Calculated properties

crystal, symmetry, system, functional, result
orthorhombic ScSbO4, Cmmm, temperature: 300, DFT-r2SCAN, "largest principal value of the r2SCAN BTE lattice thermal conductivity tensor at 300 K 52.64 W m⁻¹ K⁻¹; mean κ_lat at 300 K with no phonon–isotope scattering (r2SCAN phonon BTE) 34.48 W m⁻¹ K⁻¹; four-phonon scattering fraction for heat-carrying modes at 300 K from the Boltzmann transport equation with r2SCAN 3.7 %; Λ50 at 300 K (phonon BTE, r2SCAN) 62.8 nm; BTE-calculated LTC along the a axis at 300 K using r2SCAN 19.92 W m⁻¹ K⁻¹; b-axis lattice thermal conductivity at 300 K from the Boltzmann transport equation with r2SCAN 30.28 W m⁻¹ K⁻¹"
tetragonal Cu2In3Sn, P-4m2, -, DFT-r2SCAN, volume per atom 21 Å^3/atom
orthorhombic HfZrRuPtSb2, Pmm2, -, DFT-r2SCAN, volume per atom 21 Å^3/atom
trigonal Ba5Bi6O18, P321, -, DFT-r2SCAN, volume per atom 16 Å^3/atom
tetragonal Ca3VO4, I4/mmm, -, r2SCAN+U, bulk modulus K 130 GPa
trigonal Sb2Te (10-13) surface, P-3m1, -, r2SCAN+rVV10, E_surf 0.4 J/m²
BeSiP2, I-42d, (110) surface, r2SCAN+rVV10, ionization potential (IP) 5.8 eV
tetragonal TlBa2Sr2V3O12, I41/acd, temperature: 300, Boltzmann equation in r2SCAN, "direction-averaged lattice contribution to the thermal conductivity at 300 K from Boltzmann transport theory at the r2SCAN level 0.94 W m⁻¹ K⁻¹; worst-direction phonon thermal conductivity kph at 300 K (Boltzmann transport, r2SCAN) 0.94 W m⁻¹ K⁻¹; r2SCAN Boltzmann-transport lattice thermal conductivity anisotropy (highest/lowest direction) at 300 K 1.01; mean fractional phonon linewidth ⟨Γ/ω⟩ at T = 300 K from r²SCAN 3.9 %; Wigner coherence term as a fraction of the total lattice thermal conductivity at 300 K (r2SCAN, Boltzmann transport) 48.76 %"
monoclinic Ti10CuGa2Sb5, Cm, element: Sb, "r2SCAN+rVV10, harmonic", RMS displacement of Sb along one axis at 298 K (r2SCAN+rVV10) 0.067 Å
monoclinic HgBe3I4Br4, Cc, -, DFT-r2SCAN, volumetric mass density 2.04 g/cc; energy above the lowest-energy combination of other phases 32 meV per atom; cohesive energy 2.66 eV per atom
MnBeB3, P2/m, (101) surface, DFT-r2SCAN, E_surf 2.6 J/m²
tetragonal Cu2BeSiS4, I-42m, -, DFT-r2SCAN, bulk modulus K 94 GPa
monoclinic Pt5Ge2, C2/c, -, DFT-r2SCAN, magnetic moment 0.0 Bohr magnetons per atom
spinel LiTi2O4, -, -, DFT-r2SCAN, volumetric mass density 3.75 g/cc; energy above the lowest-energy combination of other phases -11 meV per atom; cohesive energy 6.29 eV per atom; total density of states (TDOS) at EF 0.28 per eV per atom
rhombohedral Sc4Ti3O12, R3m, -, DFT-r2SCAN, "largest squared coupling factor of the longitudinal thickness mode 4.4 %; d33,max 9.2 pC/N; largest e33 over all crystal orientations 1.52 C/m2; maximum e31,f 2.00 C/m2; maximum piezoelectric voltage constant g33 45.0 mV m/N; maximum energy harvesting figure of merit e31,f²/ε 12.7 GPa"
monoclinic Cs4KNiO4, P21/c, -, r2SCAN+U, rigidity modulus 8 GPa; modulus of elasticity in tension 21 GPa